First-principles data

* zinc-blende GaP (space group F-43m), Si on Ga's site next to a vacancy of Ga, charge 0, spin 1, about Cs symmetry, nucleus: P with 4 Ga at 2.36 to 2.39 Å, 3.85 Å from the atom with the most spin, mean of 2 alike: PBEsol on HSE06 geometries (remark: the isotropic part lacks core polarization; in a test radical the isotropic part was over 25% off the all-electron value) isotropic ³¹P hyperfine coupling a 17.5 MHz, axial ³¹P hyperfine coupling b (A∥ = a + 2b) 7.37 MHz